| crystal | symmetry | case | theory | surface energy [J m-2] |
|---|---|---|---|---|
| CuPt-type InGaP2(11-20) surface | - | 7.9 Å thin film | DFT (PBEsol) | 0.72 |
| PtNiGe2 (platinum nickel germanide) | Pmn21, no. 31 | (100) face, 7.3 Å thin film | PET-OMat-S (machine-learned potential) | 1.12 |
| Ga2CS(11-20) surface | R3m, no. 160 | 3.5 Å thin film | DFT (PBE) | 0.75 |
| Nb3MoCN2(100) surface | I4mm, no. 107 | 10.9 Å thin film | DFT (r2SCAN) | 1.51 |